Calculated properties

r2SCAN+U predicts that F3Mo (R-3c) has a phonon mean free path at 50% cumulative lattice thermal conductivity at 300 K (BTE, r2SCAN+U) of 24.4 nm and a r2SCAN+U BTE 4ph share of heat-carrying phonon scattering at T = 300 K of 11.5 %. r2SCAN+U predicts that CuO8V2Zn2 (P-1) has a phonon mean free path at 50% cumulative lattice thermal conductivity at 300 K (BTE, r2SCAN+U) of 37.9 nm and a r2SCAN+U BTE 4ph share of heat-carrying phonon scattering at T = 300 K of 9.0 %. r2SCAN+U gives CuFeO3 (R-3) a phonon mean free path at 50% cumulative lattice thermal conductivity at 300 K (BTE, r2SCAN+U) of 56.5 nm and a r2SCAN+U BTE 4ph share of heat-carrying phonon scattering at T = 300 K of 3.6 %. r2SCAN+U predicts that 9R-BaMnO3 has a phonon mean free path at 50% cumulative lattice thermal conductivity at 300 K (BTE, r2SCAN+U) of 37.2 nm and a r2SCAN+U BTE 4ph share of heat-carrying phonon scattering at T = 300 K of 5.7 %. r2SCAN+U predicts that MgNiO8P2Sr (P-1) has a phonon mean free path at 50% cumulative lattice thermal conductivity at 300 K (BTE, r2SCAN+U) of 24.8 nm and a r2SCAN+U BTE 4ph share of heat-carrying phonon scattering at T = 300 K of 9.5 %. r2SCAN+U gives CuHgMn2O6 (C2/m) a phonon mean free path at 50% cumulative lattice thermal conductivity at 300 K (BTE, r2SCAN+U) of 57.7 nm and a r2SCAN+U BTE 4ph share of heat-carrying phonon scattering at T = 300 K of 10.6 %. r2SCAN+U predicts that Dy2NiTcO6 (P21/c) has a phonon mean free path at 50% cumulative lattice thermal conductivity at 300 K (BTE, r2SCAN+U) of 47.3 nm and a r2SCAN+U BTE 4ph share of heat-carrying phonon scattering at T = 300 K of 12.0 %. r2SCAN+U gives K2NiO2 (I4/mmm) a phonon mean free path at 50% cumulative lattice thermal conductivity at 300 K (BTE, r2SCAN+U) of 12.2 nm, a r2SCAN+U BTE 4ph share of heat-carrying phonon scattering at T = 300 K of 19.0 % and a ratio of polycrystalline (50 nm grains) to single-crystal lattice thermal conductivity at 300 K in r2SCAN+U of 70.3 %.